Computed values

At the DFT (PBEsol) level, monoclinic TaTiGeSi₃ (C2) shows a density of electronic states g(E) within roughly 0.2 eV on either side of the Fermi level of 0.259 states/eV per atom.

According to DFT (PBEsol), the (010) surface of Ti2PtNiSi2 (P21/m) (3.7 Å film) has a density of electronic states g(E) within roughly 0.2 eV on either side of the Fermi level of 0.778 states/eV per atom.

At the DFT-LDA level, Mg4Ir10CoNiB4 (P4/m) shows a density of electronic states g(E) within roughly 0.4 eV on either side of the Fermi level of 0.626 states/eV per atom, a spin polarization near the Fermi level of -11.83 % and a largest atomic spin magnetic moment of 1.596 Bohr magnetons.

According to PET-MAD-S 1.6 (machine-learned potential), trigonal Sn₄Ge₈Se₃STe₈ (P3m1) has an incompressibility of 28 GPa.

At the DFT (PBEsol) level, a trigonal Zr₂HfS₆(112̄0) slab (P3̄m1) (4.7 Å thin film) shows a surface energy γ of 0.11 J/m^2.

According to r2SCAN meta-GGA, Pb substituting for Ga in Cu2InGaTe4 (I-4) (1 in 4) has an a of 6.179 Å, a c of 12.39 Å, an avg. dopant–NN distance (4 neighbors) of 2.987 Å and a volumetric strain based on volume per atom of 2.570 %.

According to DFT-LDA, a monoclinic AlGa(100) slab (C2/m) (18.9 Å thin film) has an E_vac − EF of 4.32 eV.

According to WC, a hcp cobalt(0001) slab (P6₃/mmc) (14.1 Å thin film) has a density of electronic states g(E) within roughly 0.2 eV on either side of the Fermi level of 0.910 states/eV per atom, a spin polarization near the Fermi level of -64.67 % and a largest atomic spin magnetic moment of 1.746 Bohr magnetons.

According to DFT (PBEsol), a two-dimensional structure of CoZnBr₄ (remark: doubtful: the cell and its end members may not have kept one structure) has an enthalpy of mixing from the two-dimensional end members CoBr₂ and ZnBr₂ of the same structure type of 9.823 meV/atom.

At the PET-OMat-S (machine-learned potential) level, Fe4CoNi2 (R-3m) shows a minimum optical phonon frequency ω_min at the Γ point (imaginary modes negative) of 128.9 cm^-1.

According to LAK, the neutral O interstitial in merenskyite (palladium ditelluride) (supercell size: 27 atoms, chemical potential limit: Pd-rich) (remark: doubtful: it includes the strain energy of another functional's geometry) has a ΔEf of 0.51 eV.

According to r2SCAN meta-GGA, a two-dimensional structure of orthorhombic CrCoS₂Br₂ (Pmm2) (number of layers: 1) has an electron affinity of 6.10 eV.

According to PBE0, a two-dimensional structure of MoWS₄ has an IP of 6.67 eV.

At the DFT (PBE) level, a two-dimensional structure of GeBi₂Te₄ (+3% in-plane biaxial strain) (remark: doubtful) shows an electron affinity of 4.71 eV.

According to DFT (PBEsol), a neutral Zr vacancy in rhombohedral Zr₂CO (R3̄m) (calculated in a cell of 28 atoms) has a density of electronic states g(E) within roughly 0.4 eV on either side of the Fermi level of 0.269 states/eV per atom.

According to DFT (PBEsol), a neutral Ga vacancy (site 1 of 3) in orthorhombic Ga₅BAs₆ (Pmm2) (calculated in a cell of 24 atoms) has a mean radial displacement of the defect's first coordination shell (positive outward) of -0.289 Å and a largest displacement magnitude among host-lattice atoms of 0.537 Å.

According to DFT-LDA, a two-dimensional structure of rhombohedral B₂CSe (R3m) (number of layers: 1) (remark: doubtful) has an IP of 4.04 eV.

According to DFT (PBEsol), orthorhombic lanthanum scandate (Pnma) has an E_f of -3.65 eV per atom.

According to MACE-MPA-0 (machine-learned potential), an ilmenite-type zinc metatitanate(0001) slab (4.6 Å thin film) (remark: doubtful) has a surface energy γ of 0.68 J/m^2.

At the DFT (PBEsol) level, a zinc-blende gallium nitride(110) slab (9.5 Å thin film) shows a surface energy γ of 1.94 J/m^2.

According to DFT (PBE), a neutral Al antisite on the Sc site in rhombohedral Al₂InScO₆ (R3) (40-atom cell, chemical potentials of the pure elements) has a ΔEf of 1.70 eV.

According to DFT (PBE), an orthorhombic In₄Ni(110) slab (Ccce) (10.9 Å thin film) (remark: doubtful: it includes the strain energy of another functional's geometry) has a surface energy γ of 0.72 J/m^2.

At the DFT (PBE) level, Sr3CaSi8 (C222) (remark: doubtful) shows a density of electronic states g(E) within roughly 0.4 eV on either side of the Fermi level of 0.286 states/eV per atom.

According to DFT (PBE), the (110) surface of Nb3Al8 (C2/m) (3.5 Å film) has a calculated Eg of 0.00 eV.